Calculated properties

Cs3RbH4 [Pm-3m]; optB88-vdW; atomic volume: 30.8 Å^3/atom
trigonal NbSeTe [P-3m1, trigonal]; PBE+D3(BJ); atomic volume: 23.2 Å^3/atom